formula; symmetry; system; theory; total energy with respect to the R3 configuration with 46% unlike-atom pairs [meV atom⁻¹]
Sc₂InAlO₆; R3, rhombohedral; ordered R3 structure with 23% unlike-atom pairs; SevenNet-l3i5 (machine-learned potential); 4.849
CdZnSn2O6; R3; R3 order with 50% unlike pairs; MACE-MPA-0 (machine-learned potential); 54.73
ScGa₂AlO₆; R3, rhombohedral; ordered R3 structure with 23% unlike-atom pairs; SevenNet-l3i5 (machine-learned potential); -8.793
Li₂NbBiO₆; R3, rhombohedral; ordered R3 structure with 23% unlike-atom pairs; PBEsol; 81.03